Formula  Space group  Method  Highest zone-centre vibration of the computed cell [cm⁻¹]
Mn2VCo6Ge3  Immm  SevenNet-0 (machine-learned potential)  248.0
SrTeH2F4  P-1  GGA-PBEsol  1481